{"formula": "NpNa2KO5", "sg": "Immm, No. 71", "xc": "r²SCAN shifted to the HSE06 gap + SOC", "long-wavelength limit of the optical refractive index n∞": 1.86, "ε∞": 3.45, "refractive index at 589 nm": 1.92, "Δn (long-wavelength limit)": 0.046, "birefringence value (Δn) at λ = 589 nm": 0.027, "Abbe no.": 16}
{"formula": "IrCoCa2O6", "sg": "P21/c, No. 14", "case": "193Ir Mössbauer effect", "xc": "r²SCAN", "Ir isomer shift δ (vs. Ir metal) [mm/s]": 0.57}
{"formula": "CuIr2Mg3Y3", "sg": "P-62m, No. 189", "xc": "r²SCAN", "closest Mg–Cu contact distance [Å]": 2.68, "closest Mg–Ir contact distance [Å]": 2.82, "closest Y–Ir contact distance [Å]": 2.97}
{"formula": "Cu7Zn", "sg": "Fm-3m", "xc": "r²SCAN", "L* value": 87, "color coordinate a*": 3, "CIE b*": 11, "CIELAB chroma C*": 11}